First-principles data

## Ru2CoNi (space group R-3m), (11-20) surface, 7.8 Å film
DFT-r2SCAN results
remark: doubtful
work function φ: 4.3 eV

## HfNb2MoC4 (space group C2/m, No. 12), (010) surface plane, film thickness 4.7 Å
DFT-r2SCAN results
work function φ: 3.9 eV

## Mg3Y3CuZn2 (space group P-62m, No. 189), (10-10) surface plane, film thickness 19.2 Å
HISS results
work function φ: 3.1 eV

## Ta2Al3 (space group Fdd2), (100) surface, 9.1 Å film
DFT (LDA) results
work function φ: 4.4 eV